First-principles data

| Formula | Symmetry | System | Method | l = 1 component of the spin population in the atom's PAW sphere [electrons] |
|---|---|---|---|---|
| α-Al2O3 | R-3c | Bi on Al's site, charge -1, spin 1/2, about C3 symmetry, nucleus: O with 4 Al at 1.88 to 2.00 Å, 2.95 Å from the atom with the most spin, mean of 3 alike | HSE06 | 0.023 |
| monoclinic HfO2 | P21/c | Nb on Hf's site next to Sc on Hf's site, charge -1, spin 1/2, about C1 symmetry, nucleus: O with 1 Nb at 1.96 Å, 1 Hf at 2.10 Å and 1 Sc at 2.10 Å, 1.96 Å from the atom with the most spin | HSE06 | 0.001 |